Crystal & Case & Method & Remark & Reaction energy per added molecule from 0 to 0.7 per nm² [eV] & Reaction energy per added molecule from 0.7 to 1.3 per nm² [eV] & Reaction energy per added molecule from 1.3 to 2 per nm² [eV] & Reaction energy per added molecule from 2 to 2.7 per nm² [eV] & Reaction energy per added molecule from 2.7 to 3.4 per nm² [eV] & Reaction energy per added molecule from 3.4 to 4 per nm² [eV] \\
\hline
clean (111) facet of Cu & inhibitor layer of pivalic acid (bound by tBuCOOH → C5H9O2* + ½ H2), lateral cell area: 1.48 nm² & rev-vdW-DF2//r2SCAN+rVV10 & r2SCAN+rVV10 missed its lab check on layers' densities and losses & -0.63 & -0.68 & -0.76 & -0.87 & -0.37 & 0.77 \\